First-principles data

r2SCAN run on trigonal Ag1 Al6 Cu3 (space group P3m1), substitutional Pb impurity at the Al site (site 2 of 6), 1 out of 18 finished: substitution energy = 1.31 eV
r²SCAN+rVV10 run on Ta2NbVN4 (space group P-6m2), C substituting for N (next to 3 Ta and 3 V), 1 in 16 finished: substitution energy = 1.95 eV
rev-vdW-DF2 run on triclinic Nb1 O5 Se1 (space group P1), substitutional Ta impurity at the Nb site (6-fold site), 1 out of 4 (remark: doubtful: it includes the strain energy of another functional's geometry) finished: substitution energy = -1.12 eV
r2SCAN run on Ga8PAs7 (space group I-42m), Sn substituting for Ga (next to 3 As and 1 P), 1 in 16 (remark: doubtful) finished: substitution energy = 1.72 eV
r²SCAN+D3(BJ)-ATM run on monoclinic Al2 As3 Ga2 Sb1 (space group Cm), substitutional Si impurity at the Sb site (site 2 of 2), 1 out of 6 (remark: doubtful) finished: substitution energy = 0.56 eV
r2SCAN run on rhombohedral Ir3 Mg2 Ta2 (space group R-3m), substitutional Pt impurity at the Ir site (11-fold site), 1 out of 12 finished: substitution energy = -0.11 eV
r²SCAN+SOC run on ω-tungsten diboride, substitutional Cd impurity at the W site, 1 out of 16 (remark: doubtful: it includes the strain energy of another functional's geometry) finished: substitution energy = 4.06 eV
r2SCAN run on OII-hafnium oxide, substitutional Pd impurity at the Hf site, 1 out of 8 finished: substitution energy = 10.82 eV
PET-MAD-S 1.6 (machine-learned potential) run on cubic In1 Pd1 Zr6 (space group Pm-3), substitutional Cd impurity at the In site, 1 out of 4 finished: substitution energy = 0.71 eV
PET-OMat-S (machine-learned potential) run on cubic Au1 Sb1 Sn1 (space group F-43m), substitutional Bi impurity at the Sb site, 1 out of 8 finished: substitution energy = 0.01 eV
r²SCAN+SOC run on monoclinic Ru1 Se1 Te1 (space group P21/c), substitutional Bi impurity at the Te site, 1 out of 8 (remark: doubtful: it includes the strain energy of another functional's geometry) finished: substitution energy = 1.07 eV
LDA run on rhombohedral Ag6 F8 Sr1 (space group R-3), substitutional Cl impurity at the F site (7-fold site), 1 out of 24 (remark: doubtful: it includes the strain energy of another functional's geometry) finished: substitution energy = 1.23 eV
MACE-MPA-0 (machine-learned potential) run on Sn3Si5 (space group Pm), Al substituting for Sn (site 1 of 3), 1 in 12 finished: substitution energy = 0.09 eV
HSE06 run on monoclinic C5 Mo1 Ta2 Zr2 (space group Cm), substitutional Sn impurity at the Ta site (site 1 of 2), 1 out of 6 finished: substitution energy = 5.88 eV
HSE06 run on orthorhombic Ag1 As3 La2 Rh4 (space group C222), substitutional Cu impurity at the Rh site (site 2 of 3), 1 out of 12 finished: substitution energy = 1.57 eV
BLYP run on rhombohedral Bi2 La1 O6 Sc1 (space group R3), substitutional N impurity at the O site (site 2 of 2), 1 out of 24 (remark: doubtful: it includes the strain energy of another functional's geometry) finished: substitution energy = 4.81 eV